{"formula": "SrZnO2", "sg": "R-3m", "case": "+2% equibiaxial strain in (10-10)", "xc": "r2SCAN meta-GGA", "strain perpendicular to the (10-10) plane [%]": -2.134}
{"formula": "Nb2AuC", "sg": "R-3m", "case": "+1.5% equibiaxial strain in (10-10)", "xc": "r2SCAN meta-GGA", "strain perpendicular to the (10-10) plane [%]": -1.222}
{"formula": "delafossite PdCoO2", "case": "+1.6% equibiaxial strain in (10-10)", "xc": "r2SCAN meta-GGA", "strain perpendicular to the (10-10) plane [%]": -1.287}
{"formula": "delafossite CuAlO2", "sg": "R-3m", "case": "+0.5% equibiaxial strain in (10-10)", "xc": "r2SCAN meta-GGA", "strain perpendicular to the (10-10) plane [%]": -0.264}